DFT results

According to DFT (r2SCAN), SnZn4Te5 in I4/mmm (remark: without LO-TO splitting) has a top zone-centre optical mode of 140 cm-1. According to rigid-ion Morse (force field), MgBa3O4 in Cmmm (remark: without LO-TO splitting) has a top zone-centre optical mode of 498 cm-1. According to r2SCAN+D3(BJ), HfCaSi2O7 in C2 (remark: without LO-TO splitting) has a top zone-centre optical mode of 1039 cm-1. According to DFT (r2SCAN), Ga4CO4 in I-4 (+1% uniaxial strain parallel to [110]) (remark: without LO-TO splitting) has a top zone-centre optical mode of 771 cm-1. At the MACE-MPA-0 (machine-learned potential) level, tetragonal Fe2B in I4/mcm (at 8 GPa) (remark: without LO-TO splitting) shows a top zone-centre optical mode of 554 cm-1. According to DFT (PBEsol), Al2CuTi3 in P4/mmm (remark: without LO-TO splitting) has a top zone-centre optical mode of 320 cm-1. At the MACE-MPA-0 (machine-learned potential) level, Ge6SiC in R3m (remark: without LO-TO splitting) shows a top zone-centre optical mode of 537 cm-1. At the r2SCAN+D3(BJ)-ATM level, SrLi2Na2P2 in R-3m (remark: without LO-TO splitting) shows a top zone-centre optical mode of 392 cm-1.